Calculated properties

We ran MEAM (force field) on the (010) face of Pt2Ti in Immm, No. 71 (t_film = 11.3 Å) and found that its specific surface energy is 2.99 J m-2. We ran DFT (PBEsol) on the (010) face of HgAg2SiSe3Te in Cm, No. 8 (t_film = 8.3 Å) and found that its specific surface energy is 0.28 J m-2. When the (10-10) face of W3V3Ge2 in R32, No. 155 (t_film = 3.9 Å) is calculated with PET-OMat-S (machine-learned potential), the specific surface energy is 2.27 J m-2. When the (100) face of Ag3Pd in Pmmn, No. 59 (t_film = 7.0 Å) is calculated with EAM (force field), the specific surface energy is 1.03 J m-2. We ran GAM on the (001) surface of CeO in Fm-3m (9.8 Å film) and found that its specific surface energy is 0.77 J m-2. We ran HISS on the (110) face of CuNaC2 in P4/mmm, No. 123 (t_film = 7.9 Å) (remark: doubtful: it includes the strain energy of another functional's geometry) and found that its specific surface energy is 0.18 J m-2. We ran DFT (PBEsol) on the (10-10) face of V2TiBaO8 in P-3m1, No. 164 (t_film = 14.3 Å) and found that its specific surface energy is 1.12 J m-2. When the (11-20) face of SnInCu6 in P-6m2, No. 187 (t_film = 8.1 Å) is calculated with HSE06 hybrid DFT (remark: doubtful: it includes the strain energy of another functional's geometry), the specific surface energy is 1.09 J m-2. When the (110) face of full-Heusler GaCo2Fe (t_film = 6.0 Å) is calculated with r2SCAN meta-GGA, the specific surface energy is 2.23 J m-2. When the (010) face of ThLi2K2S4 in C2/m, No. 12 (t_film = 6.2 Å) is calculated with HSE06 hybrid DFT, the specific surface energy is 0.70 J m-2. When the (001) face of phosphorus pentabromide in Pbcm, No. 57 (t_film = 8.4 Å) is calculated with MS0 (remark: doubtful: it includes the strain energy of another functional's geometry), the specific surface energy is 0.07 J m-2. We ran r2SCAN meta-GGA on the (001) surface of Hf2Nb2C3 in C2/m (5.3 Å film) and found that its specific surface energy is 2.45 J m-2.